{"compound": "the gas-phase dissociative electron attachment e⁻ + MoO(OMe)2 → Mo(OMe)2 + O⁻", "method": "B2GP-PLYP-D3(BJ)//ωB97X-D3(BJ)", "remark": "not checked against measurements; a ground state's spin is unsure", "thermochemical threshold at 0 K [eV]": 5.63}
{"compound": "gas-phase dissociative electron attachment e⁻ + AlMe2(dmae) → AlMe2⁻ + dmae", "system": "dmae: 2-dimethylaminoethoxo", "method": "PBE0-D3(BJ)//ωB97X-D3(BJ)", "remark": "not checked against measurements", "thermochemical threshold at 0 K [eV]": 4.75}
{"compound": "gas-phase dissociation Zr(NMe2) → Zr + NMe2", "method": "ωB97M-V//ωB97X-D3(BJ)", "remark": "not checked against measurements; a ground state's spin is unsure; an atom's spin-orbit lowering may be too small", "bond dissociation energy (BDE) at 0 K [eV]": 3.42}
{"compound": "OH/NH-terminated β-Si3N4(0001) (6.0 and 6.0 nm⁻², respectively)", "system": "ordered monolayer of the aminosilane C22H49NSi (O-H* + R-SiMe2(NMe2) → O-SiMe2R* + HNMe2, R = octadecyl), 2 molecules/nm², 1 per cell", "method": "rev-vdW-DF2", "number of gauche defects in the chains [per cell]": 0, "mean number of adsorbate–substrate bonds [per molecule]": 1, "molecule–substrate bond length d(Si–O) [Å]": 1.68}
{"compound": "bare Si(001)-(2×1) surface, biaxial strain +1.5%", "system": "reaction As (second layer) + Si (top layer) → As (top layer) + Si (second layer) (direct exchange between the top two layers; the two bonded atoms swap places directly, with no adatom or vacancy to help), 2.44 nm² slab cell", "method": "r2SCAN+rVV10", "remark": "a bare dimer is flat rather than buckled in some state; its electronic state is in doubt; on this stretched face a flat dimer may be lower", "change in activation barrier due to zero-point energy [eV]": -0.01}
{"compound": "an O vacancy near the interface of Al2O3 on Ge(001)", "system": "3.4 Å into the amorphous Al2O3 from interface 2, the lower (001) face of Ge against Al2O3, at a site bonded to 3 Al", "method": "hybrid DFT (HSE06)", "remark": "one site in one model; one charge is only metastable; a nearby site is lower; a lower state of another sort isn't counted; includes a wider rearrangement of the stack; not converged with the cell's size; a lower structure may be missing; this method missed its lab check", "(+2/+1) charge transition level above the Ge VBM [eV]": 1.13, "trap level depth Ec − Et for the +2/+1 transition, relative to Ec of germanium [eV]": -0.46, "trap energy ET − EV for the +2/+1 transition, with respect to the a-Al2O3 valence band [eV]": 3.39, "trap depth below the conduction band of amorphous Al2O3, +2/+1 transition [eV]": 2.05, "(+2/0) charge transition level above the Ge VBM [eV]": 0.95, "trap level depth Ec − Et for the +2/0 transition, relative to Ec of germanium [eV]": -0.29}
{"compound": "short-circuited TiN(111)/Al0.67Sc0.33N(0001)/TiN(111) capacitor with a wurtzite film and Ti-terminated electrodes", "system": "8 cation planes thick, ordered alloy with zigzag chains of the rarer cation, rock-salt TiN strained to fit the film, abrupt single-domain model, with 1/3 N removed for each outermost cation at its top interface, polarized toward the top interface", "method": "PBEsol on r2SCAN+rVV10 geometries", "remark": "the same calculation in HSE06 missed its lab check; the electrode is strained by up to 5.6%", "conduction-band offset from the electrode Fermi level (P away from the interface) [eV]": 0.47, "electron injection barrier at the electrode to which the polarization points [eV]": 0.40, "hole Schottky barrier height with polarization pointing away from the interface [eV]": 2.33, "hole Schottky barrier height with polarization pointing toward the interface [eV]": 2.40}
{"compound": "gas-phase EI fragmentation pathway TaF2Cl3 + e⁻ → TaF2Cl2 + Cl⁺ + 2e⁻", "method": "CCSD(T)//ωB97X-D3(BJ)", "remark": "not checked against measurements", "thermochemical threshold at 0 K [eV]": 16.90}
{"compound": "rock salt-type Al0.67Sc0.33N:B (12.5% of cations)", "system": "unstressed, disorder represented by a single Al26Sc16B6N48 quasirandom cell", "method": "DFT (PBEsol)", "remark": "the same calculation in HSE06 missed its lab check", "calculated E_gap (counting any defect levels) [eV]": 1.7}
{"compound": "HfO2 (polar orthorhombic, No. 29) doped with In and Nb on 3.12% and 3.12% of the cation sites respectively", "system": "unstressed, disorder represented by a single Hf30InNbO64 quasirandom cell", "method": "DFT (r2SCAN)", "remark": "not checked against measurements", "mean high-frequency relative permittivity": 4.76}
{"compound": "activated complex in the gas-phase protolytic reaction between MoCl4 and HCOOH that yields Mo(HCOO)Cl3 and HCl", "system": "on the triplet potential energy surface", "method": "ωB97X-D3(BJ)", "magnitude of the imaginary vibrational frequency [1/cm]": 111, "total Hirshfeld charge of the reactant 1 fragment [e]": 0.11, "summed atomic spin populations Σρ_spin of the reactant 1 fragment": 1.93}
{"compound": "amorphous SiO2 of low density", "system": "one triplet O2 molecule, at one cell's bottleneck, in a ring of 8 Si and 8 O atoms, centred 2.37 Å from the nearest atom of the undisturbed glass, closest contact O to O 2.59 Å", "method": "rev-vdW-DF2 on r2SCAN+rVV10 geometries", "remark": "not checked against measurements; the glass is a bond-switching model; the search can miss sites where the gas takes an electron or reacts", "ETS − E_gas for permeation (TS: highest point of the easiest path through the glass, gas: free-gas reference state) [eV]": 0.41, "ETS − E_min for diffusion (TS: highest point of the easiest path through the glass, min: lowest-energy site) [eV]": 0.62}
{"compound": "the gas-phase dissociative ionization e⁻ + RuCpH → RuCp⁺ + H + 2 e⁻", "method": "ωB97M-V//ωB97X-D3(BJ)", "remark": "not checked against measurements", "thermochemical threshold at 0 K [eV]": 8.90}
{"compound": "Ge(100)-(2×1), with one OH and one H on each dimer, and every OH on the same side of the row", "system": "etch step (*Ge)2(*GeH)Ge(OH) + HCl(g) → (*Ge)2(*GeH)GeCl + H2O(g) (HCl replacing OH), at the Ge that starts bonded to O at 1.80, Ge at 2.44, Ge at 2.45 and Ge at 2.52 Å, whose 1.80 Å bond breaks, 1.28 nm² cell", "method": "r2SCAN+rVV10", "remark": "its k-points omit Γ, so the gap may be too wide", "vacuum-aligned HOMO level of the starting slab [eV]": -5.08, "LUMO level of the slab before the etch step (E_vac = 0) [eV]": -3.68, "top of the slab's occupied states relative to vacuum at the end of the step, with any evolved gas removed [eV]": -5.36, "lowest unoccupied orbital energy ε_LUMO of the slab relative to E_vac (post-step, any volatile product removed) [eV]": -3.97}
{"compound": "hexagonal magnesium diboride", "system": "structure optimized with r2SCAN", "method": "LAK + Boltzmann transport with a constant mean free path", "remark": "the same calculation in r2SCAN missed its lab check", "ordinary Hall effect (OHE) coefficient in a weak a-axis magnetic field at 295 K (negative for electrons) [×10⁻¹⁰ m³/C]": 0.004, "initial slope dρ_H/dB of the ordinary Hall resistivity at 295 K for B ∥ c (negative if electron-like) [×10⁻¹⁰ m³/C]": 2.96, "ordinary RH at 295 K (low-field limit, directional average, negative if electron-like) [×10⁻¹⁰ m³/C]": 0.989}
{"compound": "gas-phase reaction Al(Me-amd)(CH3)2 → AlH(CH3)2 + CH3NC(CH3)NCH2", "system": "Me-amd: N,N'-dimethylacetamidinate", "method": "r2SCAN+rVV10//PBE0-D3(BJ)", "remark": "the same calculation in ωB97M-V missed its lab check", "298 K enthalpy of reaction [kJ/mol]": 329.2}
{"compound": "W (110), bare", "system": "reaction Si(OH)(OtBu)3 → Si(OH)(OtBu)2* + OtBu* (Si(OH)(OtBu)3 = tris(tert-butoxy)(hydroxy)silane), supercell area 1.13 nm², p_gas = 10 Pa", "method": "transition-state theory on r2SCAN+rVV10", "remark": "this method missed its lab check on sticking probabilities; crowded by its periodic images; with estimated vibrations", "log10 kr (reverse reaction, kr in s⁻¹) at 250 °C": -1.6, "log10 of the reaction probability at 250 °C": 0.0}
{"compound": "4H-silicon carbide", "system": "substitutional copper on the silicon site, 4H polytype, charge -2, spin 1/2, on the hexagonal site of Si, about Cs symmetry, nucleus: C with 4 Si at 1.88 to 1.91 Å, 4.75 Å from the atom with the most spin, mean of 2 alike", "method": "hybrid DFT (HSE06)", "¹³C Fermi contact term a [MHz]": 9.23, "dipolar ¹³C hyperfine coupling constant T (A∥ = a_iso + 2T) [MHz]": 3.77, "net unpaired spin inside the atomic Voronoi polyhedron [electrons]": 0.031, "Ns↑ − Ns↓ in the atom's PAW sphere [electrons]": 0.002, "integrated p spin density inside the atomic PAW sphere [electrons]": 0.019}
{"compound": "free-standing (010) slab of antipolar orthorhombic (Pbca) Hf0.5Zr0.5O2 with 6 cation layers", "system": "hkl relative to a 10.0 Å × 5.2 Å × 5.1 Å cell, alternating Hf and Zr cation planes, each surface covered with 2 H2O per 51 Å² cell", "method": "PBEsol on r2SCAN+rVV10 geometries", "remark": "not checked against measurements; sensitive to the arrangement of H", "abs. face-to-face vacuum-level offset [eV]": 0.23}
{"compound": "CH4(ads) → CH3(ads) + H(ads) on Al-terminated γ-TiAl(110)", "method": "harmonic transition-state theory on rev-vdW-DF2", "remark": "this method missed its lab check on barriers", "log10(k1/s⁻¹), forward step, T = 200 °C": -4.1, "log10(k1/s⁻¹), forward step, T = 300 °C": -1.6, "log10(k1/s⁻¹), forward step, T = 400 °C": 0.1, "log10 of the reactive sticking coefficient at 300 °C": -13.2}
{"compound": "Pb3Au", "space_group": "#121", "system": "structure optimized with r2SCAN", "method": "DFT (PBEsol)", "ballistic conductance per unit area across the (001) plane [×10¹⁵ S/m²]": 0.443, "ballistic conductance per unit area across the (100) plane [×10¹⁵ S/m²]": 0.319, "ballistic conductance per unit area across the (110) plane [×10¹⁵ S/m²]": 0.316, "ballistic conductance per unit area across the (101) plane [×10¹⁵ S/m²]": 0.427, "ballistic conductance per unit area across the (111) plane [×10¹⁵ S/m²]": 0.413}
{"compound": "amorphous InGaZnO4 (cooled at 270 K/ps)", "system": "Zn atom (bonded to 4 O at 1.86 to 2.34 Å), defect-free, quenched sample 8", "method": "r2SCAN with semicore states", "remark": "such values missed their lab check; a learned potential made the glass", "nuclear quadrupole coupling constant C_Q of ⁶⁷Zn [MHz]": 43.6}
{"compound": "aqueous cleavage of the Ge-Ge bond of Ge(GeH3)(OH)2-GeH3 (a cluster model of germanium) by water (helped by F⁻)", "system": "3 additional explicit water molecules, 1 M etchant, direct pathway without adduct formation", "method": "LC-ωPBE-D3(BJ)/SMD//B3LYP-D4", "remark": "this method missed its lab check", "G_rel of the reactant complex (RC) at 25 °C, with the infinitely separated reactants set to zero [kJ/mol]": 15.1, "free-energy barrier from the infinitely separated reactants to the first TS at 25 °C (Ge–O bond formation, Ge–Ge bond rupture and H transfer) [kJ/mol]": 131.2, "Gibbs energy of the first intermediate relative to the separated reactants (with the bond broken and a new group on the center, 25 °C) [kJ/mol]": 123.5, "Gibbs free energy of the second intermediate (bond cleaved, new group on the central atom) relative to the separated reactants at 25 °C [kJ/mol]": 131.7, "free energy of the H-transfer transition state TS3 relative to the isolated reactants at 25 °C [kJ/mol]": 126.6, "ΔG of the product complex vs. separated reactants (25 °C) [kJ/mol]": 3.1}
{"compound": "reaction Mo((CH3)3CNH)((CH3)3CN)(NH)* → Mo((CH3)3CN)(NH)* + (CH3)3CNH* on Mo/N-terminated β-Mo2N(001)", "method": "rev-vdW-DF2", "remark": "this method puts whole depositions too far uphill; the program warned about an electronic state", "surface reaction energy ΔE, each adsorbate in its own cell [eV]": -0.04}